First-principles data

We ran r²SCAN with half a core hole on an O atom (of a hydroxyl; neighbours Zn at 2.21 Å (which has 4 O), In at 2.26 Å (6 O), In at 2.43 Å (6 O); H at 0.973 Å; 0.97 Å from the defect) at interstitial H (charge +1; as a hydroxyl; nearest metals Zn at 2.6 Å, In at 2.6 Å, In at 2.7 Å, Ga at 3.3 Å and Ga at 3.6 Å) in low-density a-InGaZnO$_4$ (ρ = 4.75 g/cm³) (spectral broadening 1 eV, measured ZnO peak used as the energy calibration standard) (remark: such values missed their lab check; a learned potential made the glass; includes a lasting rearrangement of the glass) and found that its photon energy at which the O K-edge absorption cross section first reaches 0.25 Mb is 533.29 eV, its intensity-weighted mean energy of the O K-edge absorption (528–548 eV) is 539.36 eV, its O K-edge XAS peak position (1st of 2 peaks) is 537.8 eV and its O K-edge absorption peak energy (2nd of 2 peaks) is 543.7 eV.